Calculated properties

the transition state of the gas-phase abstraction IrH(PF3)4 + Cl → Ir(PF3)4 + HCl, doublet path | ωB97X-D3(BJ) | modulus of the imaginary frequency ω‡: 599 cm-1 | r_Ir–Cl (extra reactant–reactant bond): 3.04 Å | Ir-Cl Mayer bond order (extra bond between the reactants): 0.24 | Hirshfeld charge of the first reactant fragment: 0.22 e | spin density summed over the first reactant's atoms: 0.55
a-In–Ga–Zn–O with cation ratio In:Ga:Zn = 1:4:1, Ga atom (neighbours O at 1.82, 1.83, 1.85 and 1.86 Å; nearest metal Ga at 3.05 Å), defect-free, quenched sample 3 | r²SCAN ΔSCF (remark: not checked against measurements; a learned potential made the glass) | Ga 2p chemical shift in binding energy, referenced to the average of all Ga sites in the defect-free film: -0.12 eV
α-quartz SiO<sub>2</sub> [P3<sub>2</sub>21, No. 154], C–S complex (C<sub>Si</sub>–S<sub>O</sub>), in its lowest form at each charge | DD-r²SCAN (remark: not checked against measurements) | relaxation volume ΔV<sub>rel</sub> of the 0 charge state: -8.2 Å^3 | rate of change of formation energy with (001) in-plane biaxial tensile strain at charge 0: 25 meV/% | rate of change of the formation energy with uniaxial-stress tensile strain along [100], q = 0, lowest value over orientations: -15 meV/% | maximum ∂E<sub>form</sub>/∂ε over orientations, uniaxial tension along [100] with lateral relaxation, charge state 0: 61 meV/%
pristine Cu(111) after an uptake of 9.1 H atoms nm⁻², recoil ejection of H from the surface, kick along the outward normal to the H atom, which has 3 H-Cu bonds to the surface and is outermost, 0.66 nm² cell at 0 K, one trajectory after a recoil of 2.72 eV | r²SCAN molecular dynamics | magnetisation integrated within the H's atomic spheres at t = 2.44 fs: 0.00 μB | magnetisation integrated within the H's atomic spheres at t = 5.41 fs: 0.00 μB | magnetisation integrated within the H's atomic spheres at t = 9.9 fs: 0.30 μB | magnetisation integrated within the H's atomic spheres at t = 15.67 fs: 0.35 μB
otherwise unpassivated GaAs(110) surface, reaction SH* → S* + H* (decomposition of an adsorbed fragment; the group's H moves to a surface As atom that is bonded to its site) at two bonded surface atoms (Ga-SH and As-H), 1.35 nm² cell | HSE06-D3(BJ)//r²SCAN+rVV10 (remark: r2SCAN+rVV10 missed its lab check on barriers) | E<sub>a</sub>: 2.01 eV | ΔE‡_rev: 0.71 eV
diamond cubic Si [Fd-3m, No. 227], Au–S complex (Au<sub>Si</sub>–S<sub>Si</sub>), charge 0, spin 1/2, about Cs symmetry | PBEsol on HSE06 geometries | net spin magnetization summed over all Au sites: 0.16 electrons | net spin magnetization summed over all S sites: 0.01 electrons | net spin magnetization summed over all Si sites: 0.82 electrons
gaseous CoCp(NCMe), name: (acetonitrile)(cyclopentadienyl)cobalt | B2GP-PLYP-D3(BJ)//ωB97X-D3(BJ) (remark: not checked against measurements; spin-contaminated) | vertical detachment energy of the anion: 1.53 eV
gaseous NbCl5(OMe2), name: pentachloro(dimethyl ether)niobium | G0W0@ωB97X-D3(BJ)//ωB97X-D3(BJ) (remark: not checked against measurements) | IE of occupied level 7, numbered from the top with degenerate levels merged: 13.3 eV | IE of occupied level 8, numbered from the top with degenerate levels merged: 13.3 eV | IE of occupied level 9, numbered from the top with degenerate levels merged: 14.0 eV | IE of occupied level 10, numbered from the top with degenerate levels merged: 14.1 eV | IE of occupied level 11, numbered from the top with degenerate levels merged: 14.5 eV | IE of occupied level 12, numbered from the top with degenerate levels merged: 14.6 eV
rhombohedral MoS<sub>2</sub>, Ag at an interstitial site | r²SCAN+rVV10 with HSE06 band edges + a hydrogenic model with r²SCAN's band mass (remark: a lower state may be missing; less sure for a partly filled d or f shell) | (0/+) CTL above the VBM: 1.35 eV | (0/+) CTL below the CBM: 0.08 eV
4H-SiC [P6<sub>3</sub>mc, No. 186], Ga–Mg complex (Ga<sub>Si</sub>–Mg<sub>Si</sub>), 4H polytype, charge -1, Cs symmetry, local vibrational mode: the 2nd highest of 3, mostly of atoms other than the defect's Mg, in a phonon gap | DFT-r2SCAN (remark: its lab check passed, but had no case like this; the ground state's spin is unsure) | harmonic vibrational frequency: 687 cm-1 | harmonic frequency with ²⁶Mg replacing ²⁴Mg at the defect's Mg site: 686 cm-1 | wavenumber ν̃ in the harmonic approximation (C-13 rather than C-12 at a site 2.10 Å away from the defect's Mg): 671 cm-1
gaseous SiEt(NMe2), name: (dimethylamido)(ethyl)silicon | binary-encounter-Bethe (BEB) theory on G0W0 levels//ωB97X-D3(BJ) (remark: not checked against measurements) | total electron impact ionisation cross-section at 70 eV: 18.6 Å² | total electron impact ionisation cross-section at 100 eV: 17.8 Å² | total electron impact ionisation cross-section at 200 eV: 13.7 Å² | total electron impact ionisation cross-section at 500 eV: 7.88 Å² | total electron impact ionisation cross-section at 1000 eV: 4.73 Å²
BN [F-43m], Cu on B's site, net spin 1 μB at charge -1 and 0 μB at charge -2 | DD-r²SCAN | (2−/−) CTL above the VBM: 4.26 eV | (2−/−) CTL below the CBM: 2.42 eV